* SSe$_{3}$TaW in P3m1, trigonal: LDA mean density of states in a window of roughly ±0.2 eV centred on E$_{F}$ 0.442 states/eV per atom
* NaRbSe in F-43m, cubic: PBE calculated E$_{g}$ 1.8 eV
* Cu$_{2}$NiPt in C2/m, monoclinic, (010)-plane biaxial strain: -1.5%: PBE length of lattice vector a 8.541 Å, b 2.711 Å, c-axis lattice parameter 4.398 Å, mass per unit volume 12.67 g/cm^3, mean distance to the closest neighbouring atom 2.540 Å, minimum first-shell distance around Ni 2.549 Å
* FeMnNi$_{9}$Pt in P3m1, trigonal, (0001) biaxial strain, ε$_{∥}$ = -2.4%, ε$_{⊥}$ = 0: MACE-MPA-0 (machine-learned potential) energy relative to the unstrained structure 23.32 meV/atom, average in-plane stress (σ$_{xx}$ + σ$_{yy}$)/2 (tensile > 0) -14.44 GPa
* FeMnO$_{6}$Y$_{2}$ in P4/mmm, tetragonal: CHGNet 0.3.0 (machine-learned potential) lowest ω$_{opt}$(Γ) (< 0 if imaginary) -241.3 cm^-1
* AlGaLaO$_{6}$Y in R3, rhombohedral, (0001)-plane biaxial strain: -1.5%: PBE m$_{h}$* (harmonic average over directions) 1.659 m₀, energy relative to the unstrained structure 6.771 meV/atom, average in-plane stress (σ$_{xx}$ + σ$_{yy}$)/2 (tensile > 0) -6.211 GPa
* GaN$_{8}$Sc$_{5}$Y$_{2}$ in P4/mmm, tetragonal, (001)-plane biaxial strain: +1%: SevenNet-l3i5 (machine-learned potential) lowest ω$_{opt}$(Γ) (< 0 if imaginary) -117.3 cm^-1
* SnGe in F-43m: PET-OMat-S (machine-learned potential) volume 30 A^3/atom